Task: estimate the r2SCAN result for monoclinic LuNa3F6 in P21/c, monoclinic (remark: without LO-TO splitting).
Answer: top zone-centre optical mode 478 1/cm

Q: What does r2SCAN give for CaNH in R3m (remark: without LO-TO splitting)?
A: The top zone-centre optical mode is 3335 1/cm.

Task: estimate the r2SCAN result for BaNd2PtO5 in P4/mbm (remark: without LO-TO splitting).
Answer: top zone-centre optical mode 717 1/cm

Task: estimate the r2SCAN result for triclinic Re2BiCsO9 in P-1, triclinic (remark: without LO-TO splitting).
Answer: top zone-centre optical mode 1005 1/cm